{"formula": "MgZnSi", "sg": "Pnma", "xc": "r²SCAN", "Zn 3d orbital occupancy per atom": 10, "EF-referenced center of mass of the occupied Zn 3d partial DOS [eV]": -8.14, "Si 3p orbital occupancy per atom": 4.3, "EF-referenced center of mass of the occupied Si 3p partial DOS [eV]": -3.30}